Formula; System; Functional; Remark; In 1s binding energy shift in the initial-state approximation, relative to the In mean in the pristine film [eV]; Initial-state In 1s core-level binding energy shift relative to the same atom in the defect-free structure [eV]
non-crystalline In-Zn oxide of metal composition In:Zn = 2:1; "In atom (neighbours O at 2.12, 2.13, 2.19, 2.31 and 2.59 Å; H at 1.82 Å; nearest metal In at 3.19 Å; 1.82 Å from the defect) at an O vacancy holding two H (charge 0; as two H on metals; the missing O was bonded to 4 In; nearest metals In at 2.1 Å, In at 2.2 Å, In at 2.7 Å, In at 3.0 Å and In at 3.5 Å)"; r²SCAN; "not checked against measurements; a learned potential made the glass; the structure isn't a minimum in HSE06; with the core hole its sign may differ"; 0.33; 0.28